revPBE predicts that Co$_2$PtPdSi$_2$ (cobalt platinum palladium silicide) [No. 115] (+4.5% [001] uniaxial strain, lateral dimensions fixed) has a density of states within about 0.2 eV of the Fermi level of 0.560 states/eV per atom.
GGA-PBE gives CoPt2NiSi4 [Pm] (+1.5% biaxial strain in the (001) plane) a density of states within about 0.2 eV of the Fermi level of 0.308 states/eV per atom, an energy relative to the unstrained cell of 5.711 meV/atom and a mean in-plane stress, positive in tension of 4.319 GPa.
r²SCAN gives PtSiCSn [P3m1] a density of states within about 0.2 eV of the Fermi level of 0.396 states/eV per atom.
rev-vdW-DF2 predicts that Mn$_3$Te$_4$ (manganese telluride) [No. 166] (with the lattice vectors of Pt$_3$Te$_4$) has a density of states within about 0.2 eV of the Fermi level of 0.832 states/eV per atom, a spin polarisation near the Fermi level of 25.84 % and a largest spin moment on one atom of 3.345 μB.
AM05 gives Nb3Sb [Pm-3n] (-1.2% biaxial strain in the (001) plane) (remark: doubtful) a density of states within about 0.2 eV of the Fermi level of 0.451 states/eV per atom.
r²SCAN gives Sr2TiMoO6 [I4/m] a density of states within about 0.2 eV of the Fermi level of 0.321 states/eV per atom, a spin polarisation near the Fermi level of 67.47 % and a largest spin moment on one atom of 0.891 μB.
rSCAN predicts that B$_2$AsN [No. 160] has a density of states within about 0.2 eV of the Fermi level of 0.037 states/eV per atom.
GGA-PBEsol predicts that Pt4SiGe3 [Pm] (+0.5% biaxial strain in the (010) plane) has a density of states within about 0.2 eV of the Fermi level of 0.246 states/eV per atom, an energy relative to the unstrained cell of 0.417 meV/atom and a mean in-plane stress, positive in tension of 0.918 GPa.
PBE+SOC gives TaNb intermetallic [No. 65] a density of states within about 0.2 eV of the Fermi level of 1.454 states/eV per atom and a mean Fermi velocity of 5.069 10⁵ m/s.
GGA-PBE gives Ti$_4$InAlC$_2$ (titanium indium aluminum carbide) [No. 187] a density of states within about 0.2 eV of the Fermi level of 0.328 states/eV per atom.
optB88-vdW predicts that 1T-TiSe$_2$ [No. 164] (at a pressure of 1.5 GPa) has a density of states within about 0.2 eV of the Fermi level of 0.272 states/eV per atom and a mean Fermi velocity of 3.463 10⁵ m/s.
r²SCAN gives Pb2HfRuO6 [#123] a density of states within about 0.2 eV of the Fermi level of 0.241 states/eV per atom and a spin polarisation near the Fermi level of -91.22 %.
GGA-PBEsol gives Sn$_4$AlInN$_2$ (tin aluminum indium nitride) [No. 187] a density of states within about 0.2 eV of the Fermi level of 0.392 states/eV per atom.
optB88-vdW gives LaYTe$_6$ (lanthanum yttrium telluride) [No. 38] (under biaxial strain of +1.6% in the (001) plane) (remark: doubtful) a density of states within about 0.2 eV of the Fermi level of 0.290 states/eV per atom.
PBE+D3(BJ) gives WVO$_4$ (tungsten vanadium oxide) [No. 187] a density of states within about 0.2 eV of the Fermi level of 0.306 states/eV per atom, a spin polarisation near the Fermi level of -61.40 % and a largest spin moment on one atom of 0.562 μB.
WC gives Hg$_2$SnSe$_2$Te [No. 156] (at a pressure of 1.5 GPa) (remark: doubtful) a density of states within about 0.2 eV of the Fermi level of 0.180 states/eV per atom.